First-principles data

| Formula | System | Method | Remark | ΔE_seg of the lowest-energy segregation site vs. the most stable bulk Ru site (negative = favourable) [eV] |
|---|---|---|---|---|
| N-decorated (10-11)[1-210] symmetric tilt grain boundary in hcp Ru | 1.52 solute atoms/nm² | DFT (r2SCAN) | this method missed its lab check | -0.69 |